Computed values

With r2SCAN+rVV10, averaged at 300 K, we obtain for cesium magnesium iodide (P6$_{3}$/mmc, no. 194) an average hole effective mass of 1.04 m₀.
Calculations on Ag$_{2}$IrNbS$_{4}$ (R3m, no. 160) with r2SCAN+rVV10, averaged at 300 K yield an average hole effective mass of 0.62 m₀.
Calculations on NaCuO (Cmme) with r2SCAN, averaged at 300 K yield an average hole effective mass of 0.984 m₀.
Calculations on NiAs-type magnesium telluride (P6$_{3}$/mmc, no. 194) with r2SCAN+rVV10, averaged at 300 K yield an average hole effective mass of 0.54 m₀.
Calculations on ordered Ba$_{0.5}$Sr$_{0.5}$O (Pmmn, no. 59) with r2SCAN, averaged at 300 K yield an average hole effective mass of 1.03 m₀.
With r2SCAN, averaged at 300 K, we obtain for Y(OH)$_{2}$Br (P2$_{1}$/m, no. 11) an average hole effective mass of 1.64 m₀.
Calculations on YInS$_{3}$ (R3m, no. 160) with r2SCAN+rVV10, averaged at 300 K yield an average hole effective mass of 1.49 m₀.
Calculations on InGa2AsP2 (Imm2) with r2SCAN+rVV10, averaged at 300 K yield an average hole effective mass of 0.29 m₀.
With r2SCAN, averaged at 300 K, we obtain for alpha-quartz germania an average hole effective mass of 8.09 m₀.
Calculations on bismuth sulfide bromide (Pmmn, no. 59) with a calculation of effective masses (r2SCAN on HSE06+D3's structure, without spin-orbit coupling) yield an average hole effective mass of 0.81 m₀, a m*$_{DOS}$,e of 1.06 m₀, an effective electron mass m$_{n}$* in the direction of lowest mass of 0.08 m₀, a maximum directional electron effective mass of 1.40 m₀, an energy separation to the next conduction band at the CBM of 0.00 eV and a hole density-of-states effective mass of 1.69 m₀.
Calculations on chalcostibite CuSbS2 (Pnma) with r2SCAN+D4, averaged at 300 K yield an average hole effective mass of 2.36 m₀.
Calculations on KCuSn$_{4}$Te$_{5}$ (I-4, no. 82) with r2SCAN, averaged at 300 K yield an average hole effective mass of 0.27 m₀.
Calculations on InSn2I4Cl (I4/mcm) with r2SCAN, averaged at 300 K yield an average hole effective mass of 1.13 m₀.
With r2SCAN, averaged at 300 K, we obtain for disilicon dinitride oxide (Cc, no. 9) an average hole effective mass of 1.95 m₀.
With a calculation of effective masses (r2SCAN on HSE06+D3's structure, without spin-orbit coupling), we obtain for YAgTe$_{2}$ (P-42$_{1}$m, no. 113) an average hole effective mass of 0.41 m₀, a m*$_{DOS}$,e of 0.76 m₀, an effective electron mass m$_{n}$* in the direction of lowest mass of 0.43 m₀, a maximum directional electron effective mass of 0.66 m₀, an energy separation to the next conduction band at the CBM of 0.45 eV and a hole density-of-states effective mass of 0.40 m₀.
With r2SCAN, averaged at 300 K, we obtain for MgMn3S4 (Pm-3m) an average hole effective mass of 0.55 m₀.